Computed values

Q: What does r2SCAN+rVV10 give for KInO2 in R-3m?
A: The bulk modulus B is 105 GPa.

Task: estimate the r2SCAN result for VBiPbO5 in P-1.
Answer: bulk modulus B 23 GPa

Q: What does r2SCAN give for YCaIO6 in P-31c?
A: The bulk modulus B is 92 GPa.

Q: What does r2SCAN+rVV10 give for Y5BiTe5 in Cm?
A: The bulk modulus B is 51 GPa.

Task: estimate the r2SCAN+rVV10 result for Zr10Al3Sb3 in P-62m.
Answer: bulk modulus B 116 GPa

Q: What does r2SCAN give for GaMn3N in Pm-3m?
A: The bulk modulus B is 110 GPa.

Task: estimate the r2SCAN result for InSc5 in Cmmm.
Answer: bulk modulus B 62 GPa

Q: What does r2SCAN+rVV10 give for AlZnGdGe2 in P3m1?
A: The bulk modulus B is 80 GPa.

Task: estimate the r2SCAN+rVV10 result for CdSnBi2 in I-42d.
Answer: bulk modulus B 36 GPa

Task: estimate the r2SCAN result for CoAl3 in C2/m.
Answer: bulk modulus B 131 GPa

Q: What does r2SCAN+rVV10 give for BaP3 in P21/c?
A: The bulk modulus B is 45 GPa.

Q: What does r2SCAN give for La2O2Se in P-3m1?
A: The bulk modulus B is 97 GPa.

Task: estimate the r2SCAN result for NiMgHo in Cmcm.
Answer: bulk modulus B 61 GPa

Task: estimate the r2SCAN+rVV10 result for Al2Rb2Sb3 in C2/m.
Answer: bulk modulus B 26 GPa

Q: What does r2SCAN give for Zn2Rh3Zr in P-3m1?
A: The bulk modulus B is 191 GPa.

Q: What does r2SCAN+U+rVV10 give for β′-MoO3 in P21/c?
A: The bulk modulus B is 46 GPa.

Task: estimate the r2SCAN result for Au3Mg2Ba in P6/mmm.
Answer: bulk modulus B 61 GPa

Task: estimate the r2SCAN result for NiMoP8 in P-31c.
Answer: bulk modulus B 146 GPa

Task: estimate the r2SCAN+rVV10 result for DyK2Cl5 in Pnma.
Answer: bulk modulus B 26 GPa

Q: What does r2SCAN give for Pb2Rh3La in P6/mmm?
A: The bulk modulus B is 124 GPa.

Task: estimate the r2SCAN result for Hf5N4 in P-3m1.
Answer: bulk modulus B 246 GPa

Q: What does PBEsol give for In5Co2Zr4 in P2/m?
A: The bulk modulus B is 104 GPa.

Task: estimate the r2SCAN result for AgSn2Sb3 in Cc.
Answer: bulk modulus B 44 GPa

Q: What does r2SCAN+rVV10 give for PrInS2 in R-3m?
A: The bulk modulus B is 44 GPa.

Task: estimate the r2SCAN result for PdTm2Ge in P21/m.
Answer: bulk modulus B 94 GPa

Task: estimate the r2SCAN+U result for TcW8Al7O32 in Cm.
Answer: bulk modulus B 237 GPa

Q: What does r2SCAN give for Al3PdHf2 in P63/mmc?
A: The bulk modulus B is 140 GPa.

Q: What does r2SCAN give for TmNiSb in F-43m?
A: The bulk modulus B is 105 GPa.

Q: What does r2SCAN give for HoFe3Ge2 in Pnma?
A: The bulk modulus B is 112 GPa.

Q: What does r2SCAN+rVV10 give for SnSbTe3 in P21/m?
A: The bulk modulus B is 34 GPa.

Task: estimate the r2SCAN result for CoNi3Si4 in P21/m.
Answer: bulk modulus B 190 GPa

Task: estimate the r2SCAN+rVV10 result for MgCaO2 in Pmmn.
Answer: bulk modulus B 138 GPa